Calculations on ScGaAl2N4 [P4mm] with PBE yield a volume of 9.7 Å³/atom.
With PBEsol, we obtain for ScInGaN3 [P3m1] a volume of 11.0 Å³/atom.